{"compound": "Fe₂PdPtSb₄Ti₄", "space_group": "I4̄, #82", "method": "BEEF-vdW", "remark": "doubtful", "effective mass of electrons [m₀]": 0.68}
{"compound": "CdNaO₂Rb", "space_group": "C2/c, #15", "method": "SCAN+rVV10", "effective mass of electrons [m₀]": 0.33}
{"compound": "Cs₂F₆IrK", "space_group": "Fm3̄m, #225", "method": "BLYP", "effective mass of electrons [m₀]": 1.96}
{"compound": "H₆LiNaO₁₂Si₄", "space_group": "Cc, #9", "method": "r2SCAN+D3(BJ)", "effective mass of electrons [m₀]": 0.51}
{"compound": "CaZn2TeO6", "space_group": "R3", "method": "PBEsol+D3(BJ)", "effective mass of electrons [m₀]": 0.30}
{"compound": "In6AlGaPtO8", "space_group": "F-43m", "method": "PBEsol", "effective mass of electrons [m₀]": 0.13}
{"compound": "K2AgCoH6", "space_group": "P-3m1", "method": "optB88-vdW", "effective mass of electrons [m₀]": 0.77}
{"compound": "normal spinel manganese gallium oxide", "method": "r²SCAN", "remark": "not the ground state", "effective mass of electrons [m₀]": 0.25}
{"compound": "AlK₂LiP₂", "space_group": "Ibam, #72", "method": "WC", "effective mass of electrons [m₀]": 0.52}
{"compound": "KNbO₉Rb₂Ta₂", "space_group": "P3m1, #156", "method": "PBEsol", "effective mass of electrons [m₀]": 0.53}
{"compound": "ordered Zn₀.₇₅Cd₀.₂₅O₂", "space_group": "R3̄, #148", "method": "r²SCAN", "effective mass of electrons [m₀]": 1.36}
{"compound": "IrSeSn", "space_group": "P2₁/c, #14", "method": "LDA", "effective mass of electrons [m₀]": 2.26}
{"compound": "9R-barium metagermanate", "method": "SCAN+rVV10", "effective mass of electrons [m₀]": 0.34}
{"compound": "B₂BaBi₂O₇", "space_group": "R32, #155", "method": "HSE06", "effective mass of electrons [m₀]": 0.58}
{"compound": "4H-AgI", "space_group": "P63mc", "system": "sheet, 2 layers", "method": "r2SCAN+D3(BJ)", "effective mass of electrons [m₀]": 0.35}
{"compound": "ordered In₀.₂Al₀.₈N", "space_group": "I4̄, #82", "method": "LDA", "effective mass of electrons [m₀]": 0.28}